Cu [Fm3̄m], [11̄2] step on the (110) surface, obtained from the unreconstructed stepped (5 3 1̄) surface with single-layer steps and 4.1 Å terraces; GGA-PBEsol (remark: the same calculation in r2SCAN+rVV10 missed its lab check); step energy per repeat unit along the edge 172 meV; step formation energy β per unit length 39.3 meV/Å
NiAl [Pm3̄m], [001] step on the (110) surface, single-height unreconstructed steps separated by 14.2 Å terraces on (430), edge termination ranked second in stability by PBEsol at the centre of the chemical potential window, lowest coordination number 8 on Ni, 0.5 Al atoms missing per period with respect to bulk and terraces; GGA-PBEsol (remark: the same calculation in r2SCAN+rVV10 missed its lab check); step formation energy per period at chemical potentials midway between the elemental limits 921 meV; step line energy at the midpoint of the chemical potential range bounded by the pure elements 321.8 meV/Å; nickel-rich step-edge formation energy per repeat (μ_Ni at its pure-element value) 582 meV; aluminum-rich step-edge formation energy per repeat (μ_Al at its pure-element value) 1261 meV
MoSi₂, [11̄0] step on the (110) surface, C11b structure, unreconstructed, one layer high, from the vicinal (1 1 -1) surface with terraces 7.8 Å wide, third lowest-energy edge termination in PBEsol at midway chemical potentials, whose least coordinated atom is Mo with 5 neighbours, with 1 fewer Si atom per period than the crystal and its terraces would have; RPBE on rescaled PBEsol geometries (remark: the same calculation in r2SCAN+rVV10 missed its lab check); step formation energy per period at chemical potentials midway between the elemental limits 1174 meV; step line energy at the midpoint of the chemical potential range bounded by the pure elements 257.1 meV/Å; molybdenum-rich step-edge formation energy per repeat (μ_Mo at its pure-element value) 825 meV; silicon-rich step-edge formation energy per repeat (μ_Si at its pure-element value) 1523 meV
TiN [Fm3̄m], close-packed ledge of type B (triangular microfacet) on the (111) surface, N-terminated,, single-height unreconstructed steps separated by 6.0 Å terraces on (331), edge termination ranked second in stability by PBEsol at the centre of the chemical potential window, lowest coordination number 2 on N, surplus of 0.33 N atoms per period with respect to bulk and terraces; LDA on rescaled PBEsol geometries (remark: the same calculation in r2SCAN+rVV10 missed its lab check; may include a rearrangement that the flat terrace's cell can't make; the unreconstructed terrace may be unstable against steps); step formation energy per period at chemical potentials midway between the elemental limits 2358 meV; step line energy at the midpoint of the chemical potential range bounded by the pure elements 797.6 meV/Å; titanium-rich step-edge formation energy per repeat (μ_Ti at its pure-element value) 3084 meV; nitrogen-rich step-edge formation energy per repeat (μ_N at its pure-element value) 1632 meV
RuAl [Pm-3m], step along [011] on the Al-ended (100) surface, unreconstructed, one layer high, from the vicinal (2 -1 1) surface with terraces 4.2 Å wide, lowest-energy edge termination in PBEsol at midway chemical potentials, whose least coordinated atom is Al with 6 neighbours, stoichiometric; r2SCAN+rVV10 on rescaled PBEsol geometries (remark: this method missed its lab check); step energy per repeat unit along the edge 1509 meV; step formation energy β per unit length 357.9 meV/Å
CoSi₂, B step edge (close-packed, triangular microfacet) on the (111) face, fluorite structure, unreconstructed, full Si-Co-Si trilayer termination, single-layer step on vicinal (553), terrace width 14.1 Å, second most stable edge in PBEsol at midpoint chemical potentials, lowest-coordinated edge atom 4-fold Si, 1 excess Si per period relative to bulk and terraces; r2SCAN+rVV10 on rescaled PBEsol geometries (remark: this method missed its lab check); step formation energy per period at chemical potentials midway between the elemental limits 1171 meV; step line energy at the midpoint of the chemical potential range bounded by the pure elements 312.1 meV/Å; cobalt-rich step-edge formation energy per repeat (μ_Co at its pure-element value) 1495 meV; silicon-rich step-edge formation energy per repeat (μ_Si at its pure-element value) 847 meV
Mo [Im3̄m], [010] step on the (100) surface, obtained from the unreconstructed stepped (501) surface with single-layer steps and 7.8 Å terraces; RPBE on rescaled PBEsol geometries (remark: the same calculation in r2SCAN+rVV10 missed its lab check; not converged with the slab's thickness or the k-mesh); step energy per repeat unit along the edge 12 meV; step formation energy β per unit length 3.7 meV/Å
Ru [P6₃/mmc], densely packed steps that alternate between A and B on the (0001) facet, unreconstructed monolayer-high steps modeled by a (011̄6) vicinal slab with 7.0 Å terraces, mean value for the two steps that alternate; RPBE on rescaled PBEsol geometries (remark: the same calculation in r2SCAN+rVV10 missed its lab check); step energy per repeat unit along the edge 514 meV; step formation energy β per unit length 188.5 meV/Å
Co [P6₃/mmc], densely packed steps that alternate between A and B on the (0001) facet, unreconstructed monolayer-high steps modeled by a (011̄4) vicinal slab with 4.2 Å terraces, mean value for the two steps that alternate; RPBE on rescaled PBEsol geometries (remark: the same calculation in r2SCAN+rVV10 missed its lab check); step energy per repeat unit along the edge 384 meV; step formation energy β per unit length 152.9 meV/Å
NiSi2, B step (close-packed, with a triangular microfacet) on the (111) surface, fluorite structure, unreconstructed, terrace ending in a whole Si-Ni-Si layer, one layer high, from the vicinal (331) surface with terraces 7.7 Å wide, second lowest-energy edge termination in PBEsol at midway chemical potentials, whose least coordinated atom is Ni with 4 neighbours, with 1 fewer Si atom per period than the crystal and its terraces would have; RPBE on rescaled PBEsol geometries (remark: the same calculation in r2SCAN+rVV10 missed its lab check); step formation energy per period at chemical potentials midway between the elemental limits 496 meV; step line energy at the midpoint of the chemical potential range bounded by the pure elements 128.2 meV/Å; nickel-rich step-edge formation energy per repeat (μ_Ni at its pure-element value) 262 meV; silicon-rich step-edge formation energy per repeat (μ_Si at its pure-element value) 731 meV
Ta [Im3̄m], [11̄0] step on the (110) surface, obtained from the unreconstructed stepped (5 5 2̄) surface with single-layer steps and 8.2 Å terraces; r2SCAN+rVV10 on rescaled PBEsol geometries (remark: this method missed its lab check; run without spin, though a magnetic state lies lower); step energy per repeat unit along the edge 958 meV; step formation energy β per unit length 205.0 meV/Å
Al [Fm-3m], step along [011] on the (100) surface, unreconstructed, one layer high, from the vicinal (3 -1 1) surface with terraces 4.3 Å wide; GGA-PBEsol (remark: the same calculation in r2SCAN+rVV10 missed its lab check; not converged with the slab's thickness or the k-mesh); step energy per repeat unit along the edge 131 meV; step formation energy β per unit length 45.9 meV/Å
WSi2, step along [1-10] on the (110) surface, C11b structure, unreconstructed, one layer high, from the vicinal (2 2 -1) surface with terraces 15.6 Å wide, lowest-energy edge termination in PBEsol at midway chemical potentials, whose least coordinated atom is Si with 5 neighbours, with 1 more Si atom per period than the crystal and its terraces would have; GGA-PBEsol (remark: the same calculation in r2SCAN+rVV10 missed its lab check; not converged with the slab's thickness or the k-mesh; the unreconstructed terrace may be unstable against steps); step formation energy per period at chemical potentials midway between the elemental limits -95 meV; step line energy at the midpoint of the chemical potential range bounded by the pure elements -20.9 meV/Å; tungsten-rich step-edge formation energy per repeat (μ_W at its pure-element value) 241 meV; silicon-rich step-edge formation energy per repeat (μ_Si at its pure-element value) -430 meV
Rh [Fm-3m], step along [010] on the (100) surface, unreconstructed, one layer high, from the vicinal (301) surface with terraces 5.7 Å wide; LDA on rescaled PBEsol geometries (remark: the same calculation in r2SCAN+rVV10 missed its lab check); step energy per repeat unit along the edge 516 meV; step formation energy β per unit length 137.4 meV/Å
Ir [Fm3̄m], [010] step on the (100) surface, obtained from the unreconstructed stepped (401) surface with single-layer steps and 7.7 Å terraces; RPBE on rescaled PBEsol geometries (remark: the same calculation in r2SCAN+rVV10 missed its lab check); step energy per repeat unit along the edge 396 meV; step formation energy β per unit length 101.8 meV/Å
Al₃Sc, A-type step on the (111) surface, L12 structure, unreconstructed, one layer high, from the vicinal (223) surface with terraces 11.6 Å wide, second lowest-energy edge termination in PBEsol at midway chemical potentials, whose least coordinated atom is Al with 7 neighbours, with 0.33 fewer Sc atoms per period than the crystal and its terraces would have; LDA on rescaled PBEsol geometries (remark: the same calculation in r2SCAN+rVV10 missed its lab check); step formation energy per period at chemical potentials midway between the elemental limits 749 meV; step line energy at the midpoint of the chemical potential range bounded by the pure elements 131.1 meV/Å; aluminum-rich step-edge formation energy per repeat (μ_Al at its pure-element value) 417 meV; scandium-rich step-edge formation energy per repeat (μ_Sc at its pure-element value) 1081 meV